Simulation summary

At the r2SCAN+rVV10 level, Nb2CSe2 (No. 166) shows a monolayer thickness between outermost atomic centers of 5.89 Å, a strain ε of the layer when freed from the bulk of 0.0 %, an interlayer spacing in the crystal of 9.14 Å and a shortest interatomic distance between layers of 3.77 Å.